DFT results

Calculations on Ag2AuPd (No. 139) with r²SCAN yield a small-sphere absorption in water over the 400–700 nm range of 25 μm²/μm³ and a small-sphere absorption in water over the 700–1350 nm range of 5.6 μm²/μm³.
With r²SCAN, we obtain for Ga2InPt9 (No. 123) a perceptual lightness L* of 84, an a* value of -2, a CIE 1976 b* coordinate of -1 and a C* of 3.
Calculations on Mg2ZnNiO4 (P2/m) with HSE06 yield a theoretical electronic band gap of 4.66 eV.
With r²SCAN, we obtain for Y3Ni6Al2 (Im-3m) an ε′(633 nm) of -14 and an imaginary relative permittivity (2nk) at 633 nm of 28.